First-principles data

gas-phase electron–BHCl2 collision process yielding the BHCl⁺ fragment ion, a neutral Cl atom and 2 free electrons by B2GP-PLYP-D3(BJ)//ωB97X-D3(BJ) (remark: not checked against measurements) → thermodynamic threshold (T = 0 K) 12.67 eV
polar orthorhombic (Pca21) HfO2, epitaxially strained to the (111) plane of the polar phase at +2% biaxial strain, in its own lowest-energy orientation by HSE06 on r2SCAN+rVV10 geometries (remark: not checked against measurements) → theoretical band gap Eg 6.1 eV
Ru(0001) with 1.0 F per nm² on its terrace, etch step *RuO2F + *F → RuO2F2(g) (the Ru is an adatom, and takes F from the terrace), 1.01 nm² cell by RPBE//r2SCAN+rVV10 (remark: not checked against measurements; a higher saddle may lie on the way) → activation energy Ea 0.23 eV, maximum energy climb along the path through desorption, from any state to a later one 3.24 eV
tetragonal GeSi3 (P-4m2, #115), Na_Si center, chemically ordered alloy, 2g lattice site, coordination shell of 2 Si and 2 Ge with mean radius 2.38 Å by DD-RSH-CAM (remark: this method missed its lab check on levels) → FWHM at 300 K of the luminescence from electron capture by a centre of charge +1 0.20 eV
reaction Cu(dmap)2* → Cu(CH3N(CH3)CH2CH(CH2)O)(dmap)* + H* on Al-terminated θ-CuAl2(001) precovered with 5.5 CH3 per nm², 1.83 nm² cell, dmap: 1-dimethylamino-2-propoxide by harmonic transition-state theory on rev-vdW-DF2 (remark: this method missed its lab check on clean surfaces' barriers; the surface itself rearranges; the layer rearranges into a higher form than its reference, and a lower one may exist; may be too fast, as any rise to the separated fragments isn't counted) → log10(kf/s⁻¹) at 200 °C -3.0, log10(kf/s⁻¹) at 300 °C -0.2, log10(kf/s⁻¹) at 400 °C 1.7, log10 of the reactive uptake coefficient at 300 °C, excluding site blocking by the layer 0.0
gaseous MoO2ClBr, name: bromochlorodioxomolybdenum by ωB97X-D3(BJ) → distance between the central Mo atom and a coordinating O atom 1.656 Å, d(Mo–Cl) 2.242 Å, d(Mo–Br) 2.385 Å, Br–Mo–Cl interatomic angle 111 deg, Br–Mo–O interatomic angle 109 deg, Cl–Mo–O interatomic angle 110 deg
HF + GeH2(OH)(GeH3) → GeH4 + GeH2F(OH) (in water), undissociated species, c = 1 mol/L, pure H2O as implicit solvent only by PBE0-D3(BJ)/SMD//B3LYP-D4 (remark: checked against only a few measurements; the continuum hydrates HF too weakly) → ΔG_rxn at 25 °C -36.7 kJ mol⁻¹
CH3C(CH2)CH3 adsorbed on (10-11)-oriented ε-TaN terminated by nitrogen atoms by r2SCAN+rVV10//rev-vdW-DF2 (remark: the same calculation in rev-vdW-DF2 missed its lab check) → adsorption energy, with more negative values meaning stronger binding -2.23 eV, formation energy with CH4(g) and H2(g) as reference states 1.47 eV
aluminum-doped ZrO2 in the polar Pca2_1 phase, Al on 6.25% of cation sites with compensating V_O on 1.56% of O sites, (001) film, in-plane biaxial strain -3%, a single quasi-random Zr30Al2O63 configuration, best (lowest) unconstrained path found for reversing P in 32 f.u. by r2SCAN+rVV10 (remark: not checked against measurements) → energy barrier for polarization reversal 31.7 meV per formula unit
amorphous Si36O75H6 cell representing SiO2 with one OH per six silicon atoms, reaction Si-O + H2O → Si-OH + H-O of one molecule with one Si-O bond, at one 1.62 Å bond picked for a low product, with the attacked Si bonded to 4 O, and the leaving O to 2 Si at an angle of 152° to the bond, with the molecule beside it, before it reacts by r2SCAN+rVV10 (remark: the glass is a bond-switching model) → d(Si–O) between the attacked and leaving atoms 1.62 Å, Si···O separation of the attacked centre and the guest molecule's O 4.59 Å, O(molecule)–H(transferred) distance 0.97 Å, leaving O–transferred H separation 5.38 Å
amorphous multicomponent oxide with In, Ga and Zn cations in a mole ratio of 4:2:3, O atom (bonded to 1 In, 1 Ga and 1 Zn; 3.11 Å from the defect) at an O vacancy (charge 0; the missing O was bonded to 2 In and 2 Ga; nearest metals Ga at 1.5 Å, Ga at 1.9 Å, In at 2.4 Å, In at 2.5 Å and Zn at 3.5 Å) by LAK on r2SCAN geometries (remark: such values missed their lab check; a learned potential made the glass; it may ionize in a larger cell) → electric quadrupole coupling constant C_Q of the O-17 nucleus 3.73 MHz
the gas-phase ion-pair formation e⁻ + Et2O → CH3CH2OCH2CH2⁺ (rearranged) + H⁻ + e⁻, parent molecule: diethyl ether by CCSD(T)//ωB97X-D3(BJ) (remark: not checked against measurements) → thermodynamic threshold (T = 0 K) 9.43 eV
the gas-phase ligand exchange ZrCl4 + Al(CH3)3 → Zr(CH3)Cl3 + Al(CH3)2Cl by collision-limit rate theory on r2SCAN-D4//ωB97X-D3(BJ) (remark: not checked against measurements; no saddle was found, and the real rate may be far lower; a second search found a slower path, over a saddle) → upper bound on log10 k_HPL at 100 °C (k in cm³/molecule/s) -10.4, upper bound on log10 k_HPL at 200 °C (k in cm³/molecule/s) -10.0, upper bound on log10 k_HPL at 300 °C (k in cm³/molecule/s) -9.8, upper bound on log10 k_HPL at 400 °C (k in cm³/molecule/s) -9.6
gaseous BClI2, name: chlorodiiodoborane by B2GP-PLYP-D3(BJ)//ωB97X-D3(BJ) (remark: not checked against measurements) → adiabatic ionization potential with rearrangement of the cation 9.28 eV, EA (vertical) 0.55 eV, adiabatic electron affinity Eea 1.03 eV, first VDE of the corresponding monoanion 1.89 eV
ruthenium atom in place of scandium at the Σ5 [001](310) symmetric tilt grain boundary in L12 Al3Sc, one Sc atom replaced by solute per 1.06 nm² of GB, 2.8 Å from the boundary plane by r2SCAN meta-GGA (remark: not checked against measurements) → bulk-to-segregation-site energy difference for the solute, substitutional in bulk Al3Sc as reference (negative = exothermic segregation) -0.77 eV
gas-phase reaction GeMe3(NHtBu) → GeMe3 + NHtBu by ωB97M-V//PBE0-D3(BJ) (remark: not checked against measurements) → bond strength as the dissociation enthalpy at T = 298 K 343.3 kJ mol⁻¹, G(products) − G(reactants) at 298 K and 1 bar 286 kJ mol⁻¹, G(products) − G(reactants) at 500 K and 1 bar 245 kJ mol⁻¹, G(products) − G(reactants) at 700 K and 1 bar 205 kJ mol⁻¹